Calculated properties

According to transition-state theory on optB88-vdW//r²SCAN+rVV10, the reaction [C7H7N]H* + Hf(NMe2)4 → [C7H7N]Hf(NMe2)3* + HNMe2 (Hf(NMe2)4 = tetrakis(dimethylamido)hafnium) at a full inhibitor layer of p-toluidine (bound by toluidine → C7H8N* + ½ H2; 1.9 per nm²) on bare ruthenium(0001) (1.57 nm² cell, gas at 10 Pa) (remark: not checked against measurements; with estimated vibrations) has a Arrhenius activation energy of the reaction from the adsorbed state (250 °C) of 0.76 eV, a log10 of the rate constant of the reaction from the adsorbed state in s⁻¹ (250 °C) of 1.3, a log10 of the reverse rate constant in s⁻¹ (250 °C) of 7.7 and a log10 of the reaction probability per collision (250 °C) of -9.2.
According to ωB97M-V//r²SCAN+rVV10, trimethylgallium adsorbed on a full inhibitor layer of (dimethylamino)trimethylsilane (bound by SiMe3(NMe2) + H* → SiC3H9* + C2H7N; 2.5 per nm²) on amorphous HfO2 with 6.7 OH/nm² (1.19 nm² cell) (remark: not checked against measurements; one patch of a glass that a learned potential made) has a molecular adsorption energy (negative if bound) of -0.91 eV.
At the r²SCAN+rVV10 level, the reaction MoCl5 → MoCl4* + Cl* at a full inhibitor layer of aniline (bound by aniline → C6H6N* + ½ H2; 3.5 per nm²), less one molecule per cell, on W(110) with a (2×1) overlayer of 0.5 ML O in threefold hollow sites (1.70 nm² cell) (remark: an unconfirmed saddle) shows a Bader charge of the reacting W atom at the transition state of 0.55 e, a Bader charge of the reacting O atom at the transition state of -1.19 e, a Bader charge of the reacting Mo atom at the transition state of 1.75 e and a Bader charge of the reacting Cl atom at the transition state of -0.58 e.
According to optB88-vdW//r²SCAN+rVV10, the reaction N-H* + Hf(MeCp)2Me(OMe) → N-Hf(MeCp)2(OMe)* + CH4 (Hf(MeCp)2Me(OMe) = methoxo(methyl)bis(methylcyclopentadienyl)hafnium) on NH2-covered SiO2(101) in the α-cristobalite phase with an areal density of 4.9 NH2/nm² (1.63 nm² cell) (remark: not checked against measurements; the slab has a lower form; the surface is metastable, as it has a lower form) has a reaction energy (from the separated reactants to the adsorbed products) of -2.04 eV, a reaction energy (from the separated reactants to the separated products) of -1.74 eV and a desorption energy of the gaseous product of 0.31 eV.
At the transition-state theory on optB88-vdW//r²SCAN+rVV10 level, tricarbonyl(trimethylenemethane)ruthenium adsorbed on a full inhibitor layer of p-toluidine (bound by toluidine → C7H8N* + ½ H2; 5.6 per nm²), less one molecule per cell, on bare TiN(100) surface (1.78 nm² cell, gas at 10 Pa) (remark: not checked against measurements; its electronic state is in doubt; with estimated vibrations) shows a log10 of the equilibrium fractional coverage by the intact molecule, ignoring reactions (250 °C) of -8.5.
At the r²SCAN+rVV10 level, the reaction Ru(EtCp)2 → Ru(EtCp)* + EtCp* (Ru(EtCp)2 = bis(ethylcyclopentadienyl)ruthenium) at a full inhibitor layer of octylphosphonic acid (bound by OctPO3H2 → PC8H18O3* + ½ H2; 5.4 per nm²) on bare Cu(111) (1.48 nm² cell) (remark: not checked against measurements; a surface atom is drawn up, over an unknown barrier; from a constrained structure, not a true saddle; the inhibitors move aside, over an unknown barrier) shows a transition-state energy (relative to the separated reactants) of 8.46 eV and an activation barrier (from the adsorbed state) of 8.96 eV.